Computed values

compound  case  functional  remark  C_Q(¹⁷O) [MHz]  η (EFG)
a-InGaZnO4 obtained at a quenching rate of 3 K ps⁻¹  O atom (bonded to 1 In and 2 Ga at 1.79 to 2.23 Å), non-defective cell, melt-quench realization 5  r²SCAN  such values missed their lab check; a learned potential made the glass  5.45  0.52